compound & symmetry & case & theory & result \\
\hline
Br1 Cl1 H1 Tl1(010) & #8 & slab thickness = 7.5 Å & GGA-PBEsol & ionisation energy 6.11 eV \\
MnNi2S6 (manganese nickel sulfide) & #12 & 2D sheet, 2 ML & rVV10 & cleavage energy E_cl 0.45 J/m2 \\